Calculations on the reaction RuCp2 → Ru(C5H5)* + C5H5* (with further changes of bonds, opening one of the surface's Si-Si bonds; RuCp2 = bis(cyclopentadienyl)ruthenium) on Si(100)-2×1:H, with a single H on every dimer atom (1.18 nm² surface unit cell) with optB88-vdW//r²SCAN+rVV10 (remark: r2SCAN+rVV10 missed its lab check on barriers; a higher saddle may lie on the way; other bonds change too; the saddle covers only part of the step) yield an energy barrier with respect to the adsorbed state of 2.35 eV and an ETS − E(separated reactants) of 1.66 eV. With rev-vdW-DF2//r²SCAN+rVV10, we obtain for the etch step (*Si)2(*SiH)Ge(OH) + H2O(g) → (*Si)2Ge(OH)2 + *SiH2 (H2O breaking the Ge-Si dimer bond) on Si0.5Ge0.5(100)-(2×1), with one H on each dimer atom (at the Ge that starts bonded to O at 1.81, Si at 2.40, Si at 2.42 and Si at 2.46 Å, whose 2.46 Å bond breaks, 1.22 nm² cell) (remark: r2SCAN+rVV10 missed its lab check on barriers; one random arrangement of the alloy) a reaction barrier measured from the adsorbed initial state of 1.38 eV, a relative TS energy (separated reactants = 0) of 0.90 eV and an energy barrier for the reverse reaction of 1.17 eV. With rev-vdW-DF2//r²SCAN+rVV10, we obtain for the reaction O-H* + HfCp2Cl2 → O-Hf(C5H5)2Cl* + HCl (HfCp2Cl2 = dichlorobis(cyclopentadienyl)hafnium) on OH-terminated amorphous SiO2 (4.1 OH nm⁻²) (1.45 nm² surface unit cell) (remark: r2SCAN+rVV10 missed its lab check on barriers; a lower path may exist; one patch of a glass that a learned potential made; the adsorbed and transition states count from slightly different forms of the surface; the slab has a lower form) an energy barrier with respect to the adsorbed state of 0.93 eV. With rev-vdW-DF2//r²SCAN+rVV10, we obtain for the reaction O-H* + HfCp2Me2 → O-Hf(C5H5)Me2* + CpH (HfCp2Me2 = bis(cyclopentadienyl)dimethylhafnium) on OH/NH-covered β-Si3N4(0001), with 6.0 OH nm⁻² and 6.0 NH nm⁻² (1.50 nm² surface unit cell) (remark: r2SCAN+rVV10 missed its lab check on barriers; the slab has a lower form) an energy barrier with respect to the adsorbed state of 1.65 eV and an ETS − E(separated reactants) of 1.07 eV. With optB88-vdW//r²SCAN+rVV10, we obtain for the reaction [C6H6N]* + Ru(tmm)(CO)3 → [C6H6N]Ru(tmm)(CO)2* + CO (Ru(tmm)(CO)3 = tricarbonyl(trimethylenemethane)ruthenium) at a full inhibitor layer of aniline (bound by aniline → C6H6N* + ½ H2; 4.5 per nm²) on clean TiN(100) (1.78 nm² surface unit cell) (remark: not checked against measurements; from a constrained structure, not a true saddle; its electronic state is in doubt) an energy barrier with respect to the adsorbed state of 5.80 eV. Calculations on the reaction Ru(tmm)(CO)3 → C7H5O3Ru* + H* (by C-H scission; Ru(tmm)(CO)3 = tricarbonyl(trimethylenemethane)ruthenium) on amorphous WO3, OH coverage 4.1 nm⁻² (native WOx model) (1.46 nm² surface unit cell) with HSE06-D3(BJ)//r²SCAN+rVV10 (remark: r2SCAN+rVV10 missed its lab check on barriers; one patch of a glass that a learned potential made) yield an energy barrier with respect to the adsorbed state of 1.85 eV and an ETS − E(separated reactants) of 1.21 eV. Calculations on the reaction aniline → NHPh* + H* (by N-H scission) on a-HfO2 surface covered with fluorine at 6.7 atoms/nm² (1.19 nm² surface unit cell) with rev-vdW-DF2//r²SCAN+rVV10 (remark: r2SCAN+rVV10 missed its lab check on barriers; includes a rearrangement of the surface; one patch of a glass that a learned potential made; the slab has a lower form) yield an energy barrier with respect to the adsorbed state of 1.26 eV. With r²SCAN+rVV10, we obtain for the reaction SiH2Cl2(g) → SiHCl2* + H* (dissociative adsorption) at the two atoms of one dimer (bare Ge and bare Ge) on otherwise chlorine-terminated Ge(001) 2x1 surface (surface cell area 2.56 nm²) (remark: this method missed its lab check on barriers) an activation energy with respect to the adsorbed reactant of 0.79 eV, a saddle-point energy relative to the separated reactants of 0.07 eV, an activation energy for the back reaction of 1.74 eV and an overall reaction barrier, maximum energy rise from any state to a subsequent state of 0.79 eV. With r²SCAN+rVV10, we obtain for the reaction Cl* + H* → HCl(g) (recombinative desorption) at the two atoms of one dimer (Si-Cl and Si-H) on otherwise H-covered Si0.75Ge0.25(001)-2×1, strained to the lattice of Si (−1.0%) (2.36 nm² cell) (remark: this method missed its lab check on barriers; one random arrangement of the alloy; the saddle may be that of another motion) an activation barrier of 2.81 eV, a barrier for the back reaction of the adsorbed products of 0.01 eV and a maximum uphill energy along the full pathway through desorption, from any state to any later one of 3.04 eV. Calculations on the etch step (*NH)2(*O)Si(OH) + HF(g) → (*NH)(*O)SiF(OH) + *NH2 (HF breaking the Si-N back bond, with a neighbouring group of the surface as the proton's relay) on a-Si2N2O (1.7 NH2 nm⁻², 3.4 OH nm⁻², 3.4 NH nm⁻²) (Si site, starting coordination 2 O (1.62, 1.66 Å) + 2 N (1.70, 1.73 Å), rupture of the 1.70 Å bond, lateral cell area 1.18 nm²) with HSE06-D3(BJ)//r²SCAN+rVV10 (remark: r2SCAN+rVV10 missed its lab check on barriers; a higher saddle may lie on the way; its edge-sharing tetrahedra may be unusually reactive; one patch of a glass that a learned potential made; one site of one small amorphous model; the surface is metastable, as it has a lower form) yield a reaction barrier measured from the adsorbed initial state of 1.63 eV, a relative TS energy (separated reactants = 0) of 0.81 eV, a reverse activation barrier measured from an intermediate state of 0.73 eV and an effective barrier (largest energy rise from an earlier to a later state along the pathway) of 1.63 eV. With HSE06-D3(BJ)//r²SCAN+rVV10, we obtain for the reaction Sn (second layer) + Si (top layer) → Sn (top layer) + Si (second layer) (direct exchange between the top two layers; the two bonded atoms swap places directly, with no adatom or vacancy to help) on Si(001) surface with a 2×1 surface unit cell and Cl termination (surface cell area 2.36 nm²) (remark: not checked against measurements) an activation barrier of 3.03 eV and an activation energy for the back reaction of 3.00 eV. Calculations on the reaction Ru(dmbd)(CO)3 → Ru(dmbd)(CO)2* + CO* (Ru(dmbd)(CO)3 = tricarbonyl(2,3-dimethylbutadiene)ruthenium) on bare W(110) (1.13 nm² cell) with rev-vdW-DF2//r²SCAN+rVV10 (remark: r2SCAN+rVV10 missed its lab check on barriers) yield an energy barrier with respect to the adsorbed state of 0.41 eV and an ETS − E(separated reactants) of -4.62 eV.